Computed values

| Compound | Case | Functional | Remark | Vacuum-referenced O 1s core-level binding energy calibrated against one experimental peak [eV] | O 1s core-level shift with respect to the substrate line [eV] |
|---|---|---|---|---|---|
| alpha-quartz SiO₂(0001) bearing 9.7 geminal silanol groups per square nanometer | surface O atom (bonded to 2 Si; 2.3 Å below the surface's top heavy atom; one of 7 alike) | PBEsol ΔSCF on r2SCAN+rVV10 geometries | its lab check passed, but had no case like this | 538.09 | 0.11 |